With PBEsol, we obtain for W diffusion along the Σ7(321)[-111] STGB in fcc Ir (remark: the same calculation in r2SCAN missed its lab check) a vacancy-mediated migration barrier of substitutional W on Ir sites along [-111], as an W–vacancy pair of 1.63 eV and a vacancy-mediated migration barrier of substitutional W on Ir sites along [1-45], as an W–vacancy pair of 1.63 eV.